Computed values

Q: What does HSE06 give for S on C's site next to vanadium (V, which isn't a vacancy) on Si's site in 4H-SiC in P63mc (4H polytype, charge 0, spin 3/2, on the quasi-cubic site of C and the quasi-cubic site of Si, about Cs symmetry, nucleus: V with 4 C at 2.02 to 2.49 Å and 1 S at 2.30 Å, part of the defect and with the most spin) (remark: transition-metal guests' couplings missed their lab check; the orbital term is left out, and may be large)?
A: The isotropic part of the ⁵¹V A tensor is -72.4 MHz and the ⁵¹V anisotropic hyperfine coupling constant b (A∥ = A_iso + 2b) is -6.81 MHz.

Task: estimate the HSE06 result for the vanadium interstitial in zinc-blende SiGe (an ordered alloy, charge 0, spin 1/2, about C3v symmetry, nucleus: V with 4 Si at 2.42 to 2.53 Å and 6 Ge at 2.78 to 2.85 Å, part of the defect and with the most spin) (remark: transition-metal guests' couplings missed their lab check; the ground state is unsure; the orbital term is left out, and may be large).
Answer: isotropic part of the ⁵¹V A tensor -115 MHz and ⁵¹V anisotropic hyperfine coupling constant b (A∥ = A_iso + 2b) 34.0 MHz